compound	case	functional	remark	result
bare NiSi(010), in the setting Pnma, whose b is the shortest axis	surface Ni atom (bonded to 4 Si, and to Zr of the adsorbate; 0.1 Å below the adsorbate-free surface's top heavy atom) beside intact adsorbed Zr(NEtMe)4, coverage 0.44 per nm²	r²SCAN ΔSCF on r²SCAN+rVV10 geometries	its lab check passed, but had no case like this; the thin slab distorts; the surface is metastable, as it has a lower form; partly dissociated, with a bond stretched by over 18%	Ni 2p3/2 BE shift from the substrate signal -0.65 eV; ΔBE_initial(Ni 2p3/2) vs. substrate peak -0.75 eV; Ni 2p3/2 final-state shift vs. the substrate line 0.10 eV
pristine Ni(111)	surface Ni atom (bonded to H and 9 Ni; level with the adsorbate-free surface's top heavy atom; one of 2 alike) beside the adsorbed product of the step N2H4 → NHNH2* + H* (N2H4 dissociates at a bond to H), adsorption density 1.20 nm⁻²	RPBE ΔSCF on r²SCAN+rVV10 geometries	the product may have lower forms; about the mean of a spin-split line	Ni 2p3/2 BE shift from the substrate signal -0.19 eV
pristine Cu(111)	Ni atom (in C3NiO3; bonded to 3 C, and to 3 Cu of the surface) of the adsorbed product of the step Ni(CO)4 → Ni(CO)3* + CO*, adsorption density 1.14 nm⁻²	RPBE ΔSCF on r²SCAN+rVV10 geometries	not checked against measurements; the product may have lower forms; less sure for a transition metal in a compound	XPS chemical shift of Ni 2p3/2 vs. Ni bonded to 4 C in Ni(CO)4(g) (adsorbate-free surface work function added) -2.88 eV
hydroxylated (0001) surface of α-Al2O3 with a bridging OH density of 15.3 nm⁻²	Ni atom (in C5H5Ni; bonded to 5 C, and to 3 O of the surface) of the adsorbed product of the step O-H* + NiCp2 → O-Ni(C5H5)* + CpH, adsorption density 0.73 nm⁻²	HSE06 ΔSCF on r²SCAN+rVV10 geometries	not checked against measurements; the product may have lower forms; about the mean of a spin-split line; functionals disagree widely; less sure for a transition metal in a compound	ΔBE(Ni 2p3/2) vs. gas-phase Ni(CO)4 (reference Ni bonded to 4 C) -2.57 eV
pristine Ru(0001)	Ni atom (bonded to 4 C, and to 3 Ru of the surface) of intact adsorbed NiCp2, adsorption density 0.99 nm⁻²	RPBE ΔSCF on r²SCAN+rVV10 geometries	not checked against measurements; partly dissociated, with a bond stretched by over 18%; less sure for a transition metal in a compound	XPS chemical shift of Ni 2p3/2 vs. Ni bonded to 4 C in Ni(CO)4(g) (adsorbate-free surface work function added) -4.22 eV